DFT results

r2SCAN+rVV10 predicts that C10H16O4 (space group P2_1, no. 4) has a mean Bader basin volume (C) of 7.7 Å³, a mean Bader basin volume (H) of 6.0 Å³ and a mean Bader basin volume (O) of 15.6 Å³.